First-principles data

| Crystal | Symmetry | Method | Conduction-band effective mass [m_e] |
|---|---|---|---|
| PtC2N2H8Cl2 | P-1 | r2SCAN+rVV10 | 2.80 |
| C6H17GeN3S3 | No. 2 | r2SCAN+rVV10 | 4.30 |
| beta-CdP2 | - | DFT (r2SCAN) | 0.60 |
| BaAl4O7 | No. 62 | DFT (r2SCAN) | 0.43 |